DFT results

## Y5Al3C4 (space group P4/mbm, No. 127), at the r2SCAN equilibrium geometry
r²SCAN + SOC + Boltzmann transport with a constant relaxation time results
remark: the same calculation in r2SCAN missed its lab check on Hall coefficients for a constant mean free path
ordinary R_H (B ∥ a, B → 0, 295 K): -7.00 ×10⁻¹⁰ m³/C
low-field ordinary R_H (295 K, H ∥ c): -17.4 ×10⁻¹⁰ m³/C
ordinary R_H at 295 K (low-field limit, directional average, negative if electron-like): -10.5 ×10⁻¹⁰ m³/C

## Co grown pseudomorphically on Pd(100)
r²SCAN+rVV10 results
equi-biaxial in-plane strain referenced to volume-matched bcc (100) (positive = tensile): -0.4 %

## gas-phase dissociation GeH2(NMe2) → GeH2 + NMe2
PBE0-D3(BJ)//ωB97X-D3(BJ) results
remark: not checked against measurements
ΔE_diss(0 K): 2.13 eV

## surface step Ir(CH2CHCH2)2* + O* → Ir(CH2CHCH2)(CH2CCH2)* + OH* on the (111) face of iridium
rev-vdW-DF2 results
remark: this method missed its lab check; the barrier may be far too high, as the path may not begin at the reactant's lowest pose
E_TS − E_IS, with the reactants adsorbed separately as the initial state: 1.45 eV